Task: estimate the PBEsol result for N1 Pt1 Zr3 in #63.
Answer: E_form -1.3 eV atom⁻¹

Task: estimate the SevenNet-l3i5+D3(BJ) (machine-learned potential) result for SrGeOSe2 in P212121.
Answer: E_form -1.5 eV atom⁻¹

Q: What does PBEsol give for Ga1 Mn1 V1 in #107?
A: The E_form is -0.3 eV atom⁻¹.

Q: What does PBEsol give for lanthanum orthoantimonate (LaSbO₄) in #88?
A: The E_form is -2.4 eV atom⁻¹.

Q: What does PET-OMat-S (machine-learned potential) give for Cd6 Pb2 S1 Se4 Te3 in #42?
A: The E_form is -0.5 eV atom⁻¹.

Q: What does SCAN+rVV10 give for F1 Nb1 O7 Sb1 Ta1 in #38?
A: The E_form is -2.7 eV atom⁻¹.

Task: estimate the SevenNet-l3i5 (machine-learned potential) result for O6 Os2 Sr1 in #162.
Answer: E_form -1.5 eV atom⁻¹

Q: What does MACE-MPA-0+D3(BJ) (machine-learned potential) give for Ir1 Lu4 O12 Sc2 in #1?
A: The E_form is -3.3 eV atom⁻¹.